DFT results

With r2SCAN+U, we obtain for InMoO4 (space group Cmmm) (remark: without scattering by spins) a κ_ph,a (300 K, r2SCAN+U BTE) of 14.26 W/(m K), a b-axis lattice thermal conductivity κ_l at room temperature from Boltzmann transport theory at the r²SCAN+U level of 9.74 W/(m K), a c-axis lattice thermal conductivity at room temperature from the Boltzmann transport equation with r2SCAN+U of 27.94 W/(m K), a lattice thermal conductivity along the most conductive direction at room temperature (BTE, r2SCAN+U) of 27.94 W/(m K) and an average lattice thermal conductivity of the isotopically pure crystal at room temperature (BTE, r2SCAN+U) of 17.49 W/(m K).
With r2SCAN+U, we obtain for Cs3Cu5O4 (space group #4) a κ_ph,a (300 K, r2SCAN+U BTE) of 0.54 W/(m K), a b-axis lattice thermal conductivity κ_l at room temperature from Boltzmann transport theory at the r²SCAN+U level of 0.47 W/(m K), a c-axis lattice thermal conductivity at room temperature from the Boltzmann transport equation with r2SCAN+U of 0.37 W/(m K), a lattice thermal conductivity along the most conductive direction at room temperature (BTE, r2SCAN+U) of 0.54 W/(m K), a phonon mean free path at 50% cumulative lattice thermal conductivity at room temperature (BTE, r2SCAN+U) of 8.5 nm and an average lattice thermal conductivity of the isotopically pure crystal at room temperature (BTE, r2SCAN+U) of 0.45 W/(m K).
Calculations on NiTaO4 (space group I41md) with r2SCAN+U (remark: without scattering by spins) yield a κ_ph,a (300 K, r2SCAN+U BTE) of 7.71 W/(m K), a b-axis lattice thermal conductivity κ_l at room temperature from Boltzmann transport theory at the r²SCAN+U level of 7.71 W/(m K), a c-axis lattice thermal conductivity at room temperature from the Boltzmann transport equation with r2SCAN+U of 10.03 W/(m K), a lattice thermal conductivity along the most conductive direction at room temperature (BTE, r2SCAN+U) of 10.03 W/(m K) and an average lattice thermal conductivity of the isotopically pure crystal at room temperature (BTE, r2SCAN+U) of 8.51 W/(m K).
Calculations on MgMnTeO6 (space group P312) with r2SCAN+U (remark: without scattering by spins) yield a κ_ph,a (300 K, r2SCAN+U BTE) of 16.64 W/(m K), a b-axis lattice thermal conductivity κ_l at room temperature from Boltzmann transport theory at the r²SCAN+U level of 16.64 W/(m K), a c-axis lattice thermal conductivity at room temperature from the Boltzmann transport equation with r2SCAN+U of 6.75 W/(m K), a lattice thermal conductivity along the most conductive direction at room temperature (BTE, r2SCAN+U) of 16.64 W/(m K) and an average lattice thermal conductivity of the isotopically pure crystal at room temperature (BTE, r2SCAN+U) of 13.68 W/(m K).
With r2SCAN+U+rVV10, we obtain for beta-titanium(III) chloride (remark: without scattering by spins) a κ_ph,a (300 K, r2SCAN+U BTE) of 0.92 W/(m K), a b-axis lattice thermal conductivity κ_l at room temperature from Boltzmann transport theory at the r²SCAN+U level of 0.92 W/(m K), a c-axis lattice thermal conductivity at room temperature from the Boltzmann transport equation with r2SCAN+U of 14.72 W/(m K), an average lattice thermal conductivity of the isotopically pure crystal at room temperature (BTE, r2SCAN+U) of 5.74 W/(m K) and a lattice thermal conductivity along the most conductive direction at room temperature (BTE, r2SCAN+U) of 14.72 W/(m K).
With r2SCAN+U, we obtain for columbite-type nickel metavanadate (remark: without scattering by spins) a κ_ph,a (300 K, r2SCAN+U BTE) of 5.57 W/(m K), a b-axis lattice thermal conductivity κ_l at room temperature from Boltzmann transport theory at the r²SCAN+U level of 4.91 W/(m K), a c-axis lattice thermal conductivity at room temperature from the Boltzmann transport equation with r2SCAN+U of 7.69 W/(m K), a lattice thermal conductivity along the most conductive direction at room temperature (BTE, r2SCAN+U) of 7.69 W/(m K) and an average lattice thermal conductivity of the isotopically pure crystal at room temperature (BTE, r2SCAN+U) of 6.12 W/(m K).
With r2SCAN+U, we obtain for mullite-type Bi2Fe4O9 (remark: without scattering by spins) a κ_ph,a (300 K, r2SCAN+U BTE) of 3.14 W/(m K), a b-axis lattice thermal conductivity κ_l at room temperature from Boltzmann transport theory at the r²SCAN+U level of 3.80 W/(m K), a c-axis lattice thermal conductivity at room temperature from the Boltzmann transport equation with r2SCAN+U of 4.21 W/(m K), a lattice thermal conductivity along the most conductive direction at room temperature (BTE, r2SCAN+U) of 4.21 W/(m K) and an average lattice thermal conductivity of the isotopically pure crystal at room temperature (BTE, r2SCAN+U) of 3.74 W/(m K).
With r2SCAN+U, we obtain for V3Si2O8 (space group Pc) (remark: without scattering by spins) a κ_ph,a (300 K, r2SCAN+U BTE) of 14.86 W/(m K), a b-axis lattice thermal conductivity κ_l at room temperature from Boltzmann transport theory at the r²SCAN+U level of 14.59 W/(m K), a c-axis lattice thermal conductivity at room temperature from the Boltzmann transport equation with r2SCAN+U of 14.71 W/(m K), a lattice thermal conductivity along the most conductive direction at room temperature (BTE, r2SCAN+U) of 14.93 W/(m K) and an average lattice thermal conductivity of the isotopically pure crystal at room temperature (BTE, r2SCAN+U) of 14.66 W/(m K).
Calculations on Hf2MoO6 (space group #2) with r2SCAN+U (remark: without scattering by spins) yield a κ_ph,a (300 K, r2SCAN+U BTE) of 25.11 W/(m K), a b-axis lattice thermal conductivity κ_l at room temperature from Boltzmann transport theory at the r²SCAN+U level of 15.60 W/(m K), a c-axis lattice thermal conductivity at room temperature from the Boltzmann transport equation with r2SCAN+U of 18.21 W/(m K), a lattice thermal conductivity along the most conductive direction at room temperature (BTE, r2SCAN+U) of 25.13 W/(m K) and an average lattice thermal conductivity of the isotopically pure crystal at room temperature (BTE, r2SCAN+U) of 19.61 W/(m K).
Calculations on Mo2O3 (space group Pbcn) with r2SCAN+U (remark: without scattering by spins) yield a κ_ph,a (300 K, r2SCAN+U BTE) of 23.54 W/(m K), a b-axis lattice thermal conductivity κ_l at room temperature from Boltzmann transport theory at the r²SCAN+U level of 23.45 W/(m K), a c-axis lattice thermal conductivity at room temperature from the Boltzmann transport equation with r2SCAN+U of 26.99 W/(m K), a lattice thermal conductivity along the most conductive direction at room temperature (BTE, r2SCAN+U) of 26.99 W/(m K) and an average lattice thermal conductivity of the isotopically pure crystal at room temperature (BTE, r2SCAN+U) of 26.05 W/(m K).
With r2SCAN+U, we obtain for Cu2Ta3NbO11 (space group P21) a κ_ph,a (300 K, r2SCAN+U BTE) of 1.78 W/(m K), a b-axis lattice thermal conductivity κ_l at room temperature from Boltzmann transport theory at the r²SCAN+U level of 2.18 W/(m K), a c-axis lattice thermal conductivity at room temperature from the Boltzmann transport equation with r2SCAN+U of 1.69 W/(m K), a lattice thermal conductivity along the most conductive direction at room temperature (BTE, r2SCAN+U) of 2.18 W/(m K), a phonon mean free path at 50% cumulative lattice thermal conductivity at room temperature (BTE, r2SCAN+U) of 10.3 nm and an average lattice thermal conductivity of the isotopically pure crystal at room temperature (BTE, r2SCAN+U) of 1.87 W/(m K).
Calculations on Ag4Mn3O8 (space group R-3m) with r2SCAN+U (remark: without scattering by spins) yield a κ_ph,a (300 K, r2SCAN+U BTE) of 11.82 W/(m K), a b-axis lattice thermal conductivity κ_l at room temperature from Boltzmann transport theory at the r²SCAN+U level of 11.82 W/(m K), a c-axis lattice thermal conductivity at room temperature from the Boltzmann transport equation with r2SCAN+U of 15.97 W/(m K), a lattice thermal conductivity along the most conductive direction at room temperature (BTE, r2SCAN+U) of 15.97 W/(m K) and an average lattice thermal conductivity of the isotopically pure crystal at room temperature (BTE, r2SCAN+U) of 13.31 W/(m K).
Calculations on CaCrTi(PO4)3 (space group #161) with r2SCAN+U (remark: without scattering by spins) yield a κ_ph,a (300 K, r2SCAN+U BTE) of 2.19 W/(m K), a b-axis lattice thermal conductivity κ_l at room temperature from Boltzmann transport theory at the r²SCAN+U level of 2.19 W/(m K), a c-axis lattice thermal conductivity at room temperature from the Boltzmann transport equation with r2SCAN+U of 1.96 W/(m K), a lattice thermal conductivity along the most conductive direction at room temperature (BTE, r2SCAN+U) of 2.19 W/(m K) and an average lattice thermal conductivity of the isotopically pure crystal at room temperature (BTE, r2SCAN+U) of 2.12 W/(m K).
With r2SCAN+U, we obtain for Sr4Cu2O7 (space group #14) a κ_ph,a (300 K, r2SCAN+U BTE) of 4.34 W/(m K), a b-axis lattice thermal conductivity κ_l at room temperature from Boltzmann transport theory at the r²SCAN+U level of 3.31 W/(m K), a c-axis lattice thermal conductivity at room temperature from the Boltzmann transport equation with r2SCAN+U of 3.57 W/(m K), a lattice thermal conductivity along the most conductive direction at room temperature (BTE, r2SCAN+U) of 4.43 W/(m K), a phonon mean free path at 50% cumulative lattice thermal conductivity at room temperature (BTE, r2SCAN+U) of 34.6 nm and an average lattice thermal conductivity of the isotopically pure crystal at room temperature (BTE, r2SCAN+U) of 3.78 W/(m K).
With r2SCAN+U, we obtain for Cu2CdO4 (space group #88) a κ_ph,a (300 K, r2SCAN+U BTE) of 8.50 W/(m K), a b-axis lattice thermal conductivity κ_l at room temperature from Boltzmann transport theory at the r²SCAN+U level of 8.50 W/(m K), a c-axis lattice thermal conductivity at room temperature from the Boltzmann transport equation with r2SCAN+U of 10.73 W/(m K), a lattice thermal conductivity along the most conductive direction at room temperature (BTE, r2SCAN+U) of 10.73 W/(m K), a phonon mean free path at 50% cumulative lattice thermal conductivity at room temperature (BTE, r2SCAN+U) of 49.3 nm and an average lattice thermal conductivity of the isotopically pure crystal at room temperature (BTE, r2SCAN+U) of 9.36 W/(m K).
With r2SCAN+U, we obtain for MgMnTi2O6 (space group R3) (remark: without scattering by spins) a κ_ph,a (300 K, r2SCAN+U BTE) of 8.57 W/(m K), a b-axis lattice thermal conductivity κ_l at room temperature from Boltzmann transport theory at the r²SCAN+U level of 8.57 W/(m K), a c-axis lattice thermal conductivity at room temperature from the Boltzmann transport equation with r2SCAN+U of 7.62 W/(m K), a lattice thermal conductivity along the most conductive direction at room temperature (BTE, r2SCAN+U) of 8.57 W/(m K) and an average lattice thermal conductivity of the isotopically pure crystal at room temperature (BTE, r2SCAN+U) of 8.28 W/(m K).
Calculations on Cu2NiO3 (space group #59) with r2SCAN+U (remark: without scattering by spins) yield a κ_ph,a (300 K, r2SCAN+U BTE) of 25.43 W/(m K), a b-axis lattice thermal conductivity κ_l at room temperature from Boltzmann transport theory at the r²SCAN+U level of 20.07 W/(m K), a c-axis lattice thermal conductivity at room temperature from the Boltzmann transport equation with r2SCAN+U of 15.59 W/(m K), a lattice thermal conductivity along the most conductive direction at room temperature (BTE, r2SCAN+U) of 25.43 W/(m K) and an average lattice thermal conductivity of the isotopically pure crystal at room temperature (BTE, r2SCAN+U) of 20.74 W/(m K).
Calculations on NaAg3Bi2Ni4V6O24 (space group #24) with r2SCAN+U (remark: without scattering by spins) yield a κ_ph,a (300 K, r2SCAN+U BTE) of 1.10 W/(m K), a b-axis lattice thermal conductivity κ_l at room temperature from Boltzmann transport theory at the r²SCAN+U level of 1.10 W/(m K), a c-axis lattice thermal conductivity at room temperature from the Boltzmann transport equation with r2SCAN+U of 1.04 W/(m K), a lattice thermal conductivity along the most conductive direction at room temperature (BTE, r2SCAN+U) of 1.10 W/(m K) and an average lattice thermal conductivity of the isotopically pure crystal at room temperature (BTE, r2SCAN+U) of 1.08 W/(m K).
Calculations on PbBiMnO4 (space group #7) with r2SCAN+U (remark: without scattering by spins) yield a κ_ph,a (300 K, r2SCAN+U BTE) of 1.05 W/(m K), a b-axis lattice thermal conductivity κ_l at room temperature from Boltzmann transport theory at the r²SCAN+U level of 0.58 W/(m K), a c-axis lattice thermal conductivity at room temperature from the Boltzmann transport equation with r2SCAN+U of 0.64 W/(m K), a lattice thermal conductivity along the most conductive direction at room temperature (BTE, r2SCAN+U) of 1.06 W/(m K) and an average lattice thermal conductivity of the isotopically pure crystal at room temperature (BTE, r2SCAN+U) of 0.76 W/(m K).
With r2SCAN+U, we obtain for AlMoO4 (space group #65) (remark: without scattering by spins) a κ_ph,a (300 K, r2SCAN+U BTE) of 23.33 W/(m K), a b-axis lattice thermal conductivity κ_l at room temperature from Boltzmann transport theory at the r²SCAN+U level of 18.24 W/(m K), a c-axis lattice thermal conductivity at room temperature from the Boltzmann transport equation with r2SCAN+U of 23.87 W/(m K), a lattice thermal conductivity along the most conductive direction at room temperature (BTE, r2SCAN+U) of 23.87 W/(m K) and an average lattice thermal conductivity of the isotopically pure crystal at room temperature (BTE, r2SCAN+U) of 22.48 W/(m K).
Calculations on ZnNi4O5 (space group #12) with r2SCAN+U (remark: without scattering by spins) yield a κ_ph,a (300 K, r2SCAN+U BTE) of 18.64 W/(m K), a b-axis lattice thermal conductivity κ_l at room temperature from Boltzmann transport theory at the r²SCAN+U level of 22.77 W/(m K), a c-axis lattice thermal conductivity at room temperature from the Boltzmann transport equation with r2SCAN+U of 18.81 W/(m K), a lattice thermal conductivity along the most conductive direction at room temperature (BTE, r2SCAN+U) of 22.77 W/(m K) and an average lattice thermal conductivity of the isotopically pure crystal at room temperature (BTE, r2SCAN+U) of 19.74 W/(m K).
Calculations on SmMoO3 (space group #148) with r2SCAN+U (remark: without scattering by spins) yield a κ_ph,a (300 K, r2SCAN+U BTE) of 6.08 W/(m K), a b-axis lattice thermal conductivity κ_l at room temperature from Boltzmann transport theory at the r²SCAN+U level of 6.08 W/(m K), a c-axis lattice thermal conductivity at room temperature from the Boltzmann transport equation with r2SCAN+U of 7.21 W/(m K), a lattice thermal conductivity along the most conductive direction at room temperature (BTE, r2SCAN+U) of 7.21 W/(m K) and an average lattice thermal conductivity of the isotopically pure crystal at room temperature (BTE, r2SCAN+U) of 6.56 W/(m K).
With r2SCAN+U, we obtain for BiNiO4 (space group I41md) (remark: without scattering by spins) a κ_ph,a (300 K, r2SCAN+U BTE) of 6.53 W/(m K), a b-axis lattice thermal conductivity κ_l at room temperature from Boltzmann transport theory at the r²SCAN+U level of 6.53 W/(m K), a c-axis lattice thermal conductivity at room temperature from the Boltzmann transport equation with r2SCAN+U of 10.17 W/(m K), a lattice thermal conductivity along the most conductive direction at room temperature (BTE, r2SCAN+U) of 10.17 W/(m K) and an average lattice thermal conductivity of the isotopically pure crystal at room temperature (BTE, r2SCAN+U) of 7.78 W/(m K).
Experiment gives CuAlO2 (delafossite, R-3m) a thermal conductivity of 3.5 W/(m K) (298 K) and a thermal conductivity of 3.5 W/(m K) (298 K, bulk material). With r2SCAN+U, we obtain for cuprous aluminate (CuAlO2) (space group #194) a κ_ph,a (300 K, r2SCAN+U BTE) of 52.37 W/(m K), a b-axis lattice thermal conductivity κ_l at room temperature from Boltzmann transport theory at the r²SCAN+U level of 52.37 W/(m K), a c-axis lattice thermal conductivity at room temperature from the Boltzmann transport equation with r2SCAN+U of 78.26 W/(m K), a lattice thermal conductivity along the most conductive direction at room temperature (BTE, r2SCAN+U) of 78.26 W/(m K), a phonon mean free path at 50% cumulative lattice thermal conductivity at room temperature (BTE, r2SCAN+U) of 81.0 nm and an average lattice thermal conductivity of the isotopically pure crystal at room temperature (BTE, r2SCAN+U) of 62.10 W/(m K).
With r2SCAN+U, we obtain for CoAlB2O6 (space group #15) a κ_ph,a (300 K, r2SCAN+U BTE) of 46.10 W/(m K), a b-axis lattice thermal conductivity κ_l at room temperature from Boltzmann transport theory at the r²SCAN+U level of 49.61 W/(m K), a c-axis lattice thermal conductivity at room temperature from the Boltzmann transport equation with r2SCAN+U of 63.37 W/(m K), a lattice thermal conductivity along the most conductive direction at room temperature (BTE, r2SCAN+U) of 67.58 W/(m K), a phonon mean free path at 50% cumulative lattice thermal conductivity at room temperature (BTE, r2SCAN+U) of 119.9 nm and an average lattice thermal conductivity of the isotopically pure crystal at room temperature (BTE, r2SCAN+U) of 54.34 W/(m K).
With r2SCAN+U, we obtain for AgCuO2 (space group #194) (remark: without scattering by spins) a κ_ph,a (300 K, r2SCAN+U BTE) of 33.45 W/(m K), a b-axis lattice thermal conductivity κ_l at room temperature from Boltzmann transport theory at the r²SCAN+U level of 33.45 W/(m K), a c-axis lattice thermal conductivity at room temperature from the Boltzmann transport equation with r2SCAN+U of 38.25 W/(m K), a lattice thermal conductivity along the most conductive direction at room temperature (BTE, r2SCAN+U) of 38.25 W/(m K) and an average lattice thermal conductivity of the isotopically pure crystal at room temperature (BTE, r2SCAN+U) of 35.96 W/(m K).
Calculations on MoBO3 (space group #182) with r2SCAN+U (remark: without scattering by spins) yield a κ_ph,a (300 K, r2SCAN+U BTE) of 26.99 W/(m K), a b-axis lattice thermal conductivity κ_l at room temperature from Boltzmann transport theory at the r²SCAN+U level of 26.99 W/(m K), a c-axis lattice thermal conductivity at room temperature from the Boltzmann transport equation with r2SCAN+U of 29.84 W/(m K), a lattice thermal conductivity along the most conductive direction at room temperature (BTE, r2SCAN+U) of 29.84 W/(m K) and an average lattice thermal conductivity of the isotopically pure crystal at room temperature (BTE, r2SCAN+U) of 30.03 W/(m K).
With r2SCAN+U, we obtain for Hg2Ni3TeO8 (space group #13) (remark: without scattering by spins) a κ_ph,a (300 K, r2SCAN+U BTE) of 14.31 W/(m K), a b-axis lattice thermal conductivity κ_l at room temperature from Boltzmann transport theory at the r²SCAN+U level of 7.84 W/(m K), a c-axis lattice thermal conductivity at room temperature from the Boltzmann transport equation with r2SCAN+U of 10.14 W/(m K), a lattice thermal conductivity along the most conductive direction at room temperature (BTE, r2SCAN+U) of 14.69 W/(m K) and an average lattice thermal conductivity of the isotopically pure crystal at room temperature (BTE, r2SCAN+U) of 10.80 W/(m K).
With r2SCAN+U, we obtain for Ga4V2O9 (space group #165) (remark: without scattering by spins) a κ_ph,a (300 K, r2SCAN+U BTE) of 4.78 W/(m K), a b-axis lattice thermal conductivity κ_l at room temperature from Boltzmann transport theory at the r²SCAN+U level of 4.78 W/(m K), a c-axis lattice thermal conductivity at room temperature from the Boltzmann transport equation with r2SCAN+U of 7.78 W/(m K), a lattice thermal conductivity along the most conductive direction at room temperature (BTE, r2SCAN+U) of 7.78 W/(m K) and an average lattice thermal conductivity of the isotopically pure crystal at room temperature (BTE, r2SCAN+U) of 5.83 W/(m K).
With r2SCAN+U, we obtain for NiPtO3 (space group #12) (remark: without scattering by spins) a κ_ph,a (300 K, r2SCAN+U BTE) of 15.23 W/(m K), a b-axis lattice thermal conductivity κ_l at room temperature from Boltzmann transport theory at the r²SCAN+U level of 15.38 W/(m K), a c-axis lattice thermal conductivity at room temperature from the Boltzmann transport equation with r2SCAN+U of 12.58 W/(m K), a lattice thermal conductivity along the most conductive direction at room temperature (BTE, r2SCAN+U) of 15.38 W/(m K) and an average lattice thermal conductivity of the isotopically pure crystal at room temperature (BTE, r2SCAN+U) of 14.31 W/(m K).
With r2SCAN+U, we obtain for CmVO4 (space group #141) (remark: without scattering by spins) a κ_ph,a (300 K, r2SCAN+U BTE) of 7.35 W/(m K), a b-axis lattice thermal conductivity κ_l at room temperature from Boltzmann transport theory at the r²SCAN+U level of 7.35 W/(m K), a c-axis lattice thermal conductivity at room temperature from the Boltzmann transport equation with r2SCAN+U of 8.81 W/(m K), a lattice thermal conductivity along the most conductive direction at room temperature (BTE, r2SCAN+U) of 8.81 W/(m K) and an average lattice thermal conductivity of the isotopically pure crystal at room temperature (BTE, r2SCAN+U) of 7.84 W/(m K).
Calculations on Cu2Ti3O8 (space group #12) with r2SCAN+U (remark: without scattering by spins) yield a κ_ph,a (300 K, r2SCAN+U BTE) of 3.06 W/(m K), a b-axis lattice thermal conductivity κ_l at room temperature from Boltzmann transport theory at the r²SCAN+U level of 4.35 W/(m K), a c-axis lattice thermal conductivity at room temperature from the Boltzmann transport equation with r2SCAN+U of 3.79 W/(m K), a lattice thermal conductivity along the most conductive direction at room temperature (BTE, r2SCAN+U) of 4.35 W/(m K) and an average lattice thermal conductivity of the isotopically pure crystal at room temperature (BTE, r2SCAN+U) of 3.78 W/(m K).